When CNC(CH2)NC adsorbed on Ru(0001) precovered with 3.9 CN per nm² (1.02 nm² cell) is calculated with rev-vdW-DF2 (remark: the layer rearranges into a higher form than its reference, and a lower one may exist), the Bader charge on the adsorbate (net) is -1.13 e, the change in work function due to adsorption is 0.03 eV and the highest unscaled harmonic adsorbate frequency ω_max is 3113 cm-1. We ran rev-vdW-DF2 on MoF6 adsorbed on Mo(110) precovered with 3.6 CH3 per nm² (1.12 nm² cell) (remark: it may split as it lands) and found that its Bader charge on the adsorbate (net) is -1.42 e, its change in work function due to adsorption is 1.30 eV and its highest unscaled harmonic adsorbate frequency ω_max is 644 cm-1.